DFT results

r2SCAN gives Ba2ZnGa (P21/m) an average QTAIM atomic volume of Ba of 34.6 Å³, an average QTAIM atomic volume of Zn of 31.9 Å³ and an average QTAIM atomic volume of Ga of 36.6 Å³.
r2SCAN predicts that Rh8Ir2Pt (C2/m, monoclinic) has an average QTAIM atomic volume of Rh of 13.5 Å³, an average QTAIM atomic volume of Ir of 14.9 Å³ and an average QTAIM atomic volume of Pt of 15.9 Å³.
r2SCAN+rVV10 predicts that C16H20Mo6N6O22Zn (P-1, triclinic) has an average QTAIM atomic volume of Zn of 8.8 Å³, an average QTAIM atomic volume of Mo of 9.2 Å³, an average QTAIM atomic volume of C of 10.4 Å³, an average QTAIM atomic volume of O of 15.4 Å³, an average QTAIM atomic volume of N of 12.4 Å³ and an average QTAIM atomic volume of H of 4.1 Å³.
r2SCAN gives La2Ir2Al (C2/c, monoclinic) an average QTAIM atomic volume of La of 21.9 Å³, an average QTAIM atomic volume of Ir of 28.1 Å³ and an average QTAIM atomic volume of Al of 11.9 Å³.
r2SCAN predicts that La2MgNi9 (R3m) has an average QTAIM atomic volume of La of 19.3 Å³, an average QTAIM atomic volume of Mg of 6.2 Å³ and an average QTAIM atomic volume of Ni of 14.1 Å³.
r2SCAN predicts that La2Rh3CuSn4 (P-4m2) has an average QTAIM atomic volume of La of 22.9 Å³, an average QTAIM atomic volume of Rh of 22.9 Å³, an average QTAIM atomic volume of Cu of 16.7 Å³ and an average QTAIM atomic volume of Sn of 21.9 Å³.
r2SCAN predicts that Mg14FeBi (P-6m2, hexagonal) has an average QTAIM atomic volume of Mg of 14.1 Å³, an average QTAIM atomic volume of Fe of 54.4 Å³ and an average QTAIM atomic volume of Bi of 51.4 Å³.
r2SCAN+U+rVV10 predicts that KSrCrCl6 (P-31c, trigonal) has an average QTAIM atomic volume of K of 21.4 Å³, an average QTAIM atomic volume of Sr of 19.3 Å³, an average QTAIM atomic volume of Cr of 9.2 Å³ and an average QTAIM atomic volume of Cl of 33.7 Å³.
r2SCAN gives KPaOS2 (P4/mmm, tetragonal) an average QTAIM atomic volume of K of 21.2 Å³, an average QTAIM atomic volume of Pa of 17.8 Å³, an average QTAIM atomic volume of O of 16.4 Å³ and an average QTAIM atomic volume of S of 32.4 Å³.
r2SCAN predicts that Rb2CaZn3F12 (R-3m, rhombohedral) has an average QTAIM atomic volume of Rb of 29.0 Å³, an average QTAIM atomic volume of Ca of 12.0 Å³, an average QTAIM atomic volume of Zn of 7.4 Å³ and an average QTAIM atomic volume of F of 15.2 Å³.
r2SCAN gives ZnAuO2 (R-3m, rhombohedral) an average QTAIM atomic volume of Zn of 8.1 Å³, an average QTAIM atomic volume of Au of 18.4 Å³ and an average QTAIM atomic volume of O of 11.0 Å³.
r2SCAN gives FeCoP (Pnma, orthorhombic) an average QTAIM atomic volume of Fe of 9.7 Å³, an average QTAIM atomic volume of Co of 9.8 Å³ and an average QTAIM atomic volume of P of 12.8 Å³.